Formula  Space group  Method  Result  measured
ordered NiGe0.25Si0.75  P2_1/m  r2SCAN meta-GGA  absorptive part of the interband relative permittivity at 0.5 eV 19; absorptive part of the interband relative permittivity at 0.75 eV 17; absorptive part of the interband relative permittivity at 1 eV 13; absorptive part of the interband relative permittivity at 1.25 eV 13; absorptive part of the interband relative permittivity at 1.5 eV 17; absorptive part of the interband relative permittivity at 2 eV 22  -
B-V2O5  C2/c  r2SCAN shifted to the HSE06 gap  refractive index n (λ → ∞) 2.72; high-frequency relative permittivity 7.41; RI at 589 nm 2.97; birefringence Δn at long wavelengths 0.458; birefringence (λ = 589 nm) 0.671; Abbe coefficient 7.9  V2O5 (Pmmn): refractive index 2.42, electronic permittivity 4
AgFeF4  Cmcm  r2SCAN+U  average on-site plus induced spin moment μ_s per Fe 5 μB  -
Sr2LaMoO6  C2/m  r2SCAN+U  mean-field ordering temperature 30 K; Curie–Weiss temperature -29 K; magnon bandwidth W 16 meV; spin-wave velocity along the fastest direction 11 km/s  -